Simulation summary

* RuAl(110) (clean surface), C atom (bonded to O and 2 C, and to Ru of the surface) of intact adsorbed acetone, surface concentration Γ = 1.00 nm⁻²: PBEsol ΔSCF on r2SCAN+rVV10 geometries (remark: not checked against measurements) core-level C 1s binding-energy shift (relative to C bonded to O and 2 C in gaseous acetone, after adding the adsorbate-free surface's work function) -3.37 eV
* H:GaP(001)-2×2, reaction Ga(CH3)3(g) + H* → Ga(CH3)2* + CH4(g) (exchange with a surface group; the molecule's C atom bonds to the surface group's H atom, and the rest of the molecule stays on the surface) at a surface P atom, one H atom per surface dimer, 1.18 nm² supercell: r2SCAN+rVV10 ZPE correction to the activation barrier, relative to the adsorbed state -0.07 eV, change in the transition-state energy on including ZPE, versus separated reactants -0.02 eV, ΔZPE_ads before reaction 0.04 eV, ZPE correction to the reaction energy, separated reactants → separated products 0.07 eV
* single Cu adatom atop a coherently strained Ru monolayer on Cu(111): RPBE (remark: the same calculation in r2SCAN+rVV10 missed its lab check on metal adatoms; the adatom is metastable, as it's lower once it enters or rearranges the surface; the adatom is partly embedded, or the surface buckles under it; the added element's arrangement is assumed) adsorption energy relative to the free atom (negative = bound) -2.992 eV
* P–Rh pair (neutral atoms, isolated), state: lowest found, energy reference: free atoms: scalar-relativistic Hartree-Fock (remark: not checked against measurements) energy relative to the separated atoms at R = 0.5 Å 1251.0 eV, energy relative to the separated atoms at R = 0.6 Å 717.6 eV, energy relative to the separated atoms at R = 0.7 Å 436.9 eV, energy relative to the separated atoms at R = 0.8 Å 273.2 eV, energy relative to the separated atoms at R = 0.9 Å 168.5 eV, energy relative to the separated atoms at R = 1 Å 102.3 eV